compound & space group & system & functional & result \\
\hline
Ni2Cu3 & C2/m & (001) surface, 10.6 Å film & GGA-PBEsol & electronic density of states near the Fermi level (within about 0.2 eV) 0.920 states/eV per atom; electron spin polarization in an energy window around EF -37.98 %; largest on-site spin moment 0.257 Bohr magnetons \\
fcc Pd (0 0 1) & - & 5.9 Å film & GGA-PBE & electronic density of states near the Fermi level (within about 0.2 eV) 2.375 states/eV per atom \\